DFT results

Compound & System & Theory & Remark & Adsorbate-induced vacuum level shift relative to the adsorbate-free surface [eV] \\
\hline
amorphous HfO$_{2}$ surface with OH at an areal density of 6.7 nm⁻² & intact adsorbed SiMe3(NHSiMe3), coverage 0.84 × 10¹⁴ cm⁻² & r²SCAN on r²SCAN+rVV10 geometries & one small patch, and a learned potential made the glass & -0.17 \\
β-Si$_{3}$N$_{4}$(0001) (6.0 OH/nm², 6.0 NH/nm²) & intact adsorbed AlCl3, coverage 0.67 × 10¹⁴ cm⁻² & r²SCAN on r²SCAN+rVV10 geometries & the surface is metastable, as it has a lower form; a bond of the surface opens & 0.44 \\